Computed values

Q: What does DFT-PBEsol give for Sn randomly substituted for Al in RuAl (space group Pm-3m, no. 221) (6.1 per 100 lattice sites, or 12% of the Al sites)?
A: The typical nearest-neighbour Sn–Sn separation is 3.84 Å, the typical interatomic distance from tin to the closest aluminum atom is 3.01 Å, the typical interatomic distance from tin to the closest ruthenium atom is 2.62 Å, the typical nearest-neighbour Al–Al separation is 2.96 Å, the typical interatomic distance from aluminum to the closest ruthenium atom is 2.57 Å and the typical nearest-neighbour Ru–Ru separation is 2.96 Å.

Task: estimate the DFT-PBEsol result for Sn randomly substituted for Mo in Mo (space group Im-3m, no. 229) (12.0 per 100 lattice sites).
Answer: typical nearest-neighbour Sn–Sn separation 3.07 Å, typical interatomic distance from tin to the closest molybdenum atom 2.74 Å and typical nearest-neighbour Mo–Mo separation 2.64 Å